Calculated properties

Si: silicon with 1 As and 2 Ga added, and 1 Si removed, structure cc8bd9 by PBEsol → energy from the start 0.02 eV